Crystal & Symmetry & Theory & Remark & Enthalpy of formation [eV per atom] \\
\hline
BaHf2O6Sr & Fm-3m & LAK & doubtful: it includes the strain energy of another functional's geometry & -3.75 \\
AsCaTe3 & R-3 & r2SCAN+D3(BJ)-ATM & doubtful: it includes the strain energy of another functional's geometry & -0.65 \\
BiSbTe3 & Immm & DFT (PBE) & - & -0.03 \\
CuCo2O4 & Fd-3m & DFT (PBEsol) & - & -1.07 \\
C4Ge2Si3Sn3 & P3m1 & DFT-LDA & doubtful: it includes the strain energy of another functional's geometry & 0.51 \\
AuNiPdGe & P3m1 & DFT-LDA & doubtful: it includes the strain energy of another functional's geometry & 0.03 \\
Y2HfTiO7 & Cm & DFT (PBEsol) & doubtful: it includes the strain energy of another functional's geometry & -3.44 \\
Sb2AlP3 & P-3m1 & r2SCAN meta-GGA & doubtful: it includes the strain energy of another functional's geometry & 0.04 \\